{"compound": "CuAgB2Se4", "space_group": "I-4", "method": "PBEsol", "remark": "doubtful: the cell and its end members may not have kept one structure", "energy relative to the composition-weighted average of CuBSe2 and AgBSe2 in their I-42d forms [meV/atom]": 21.72}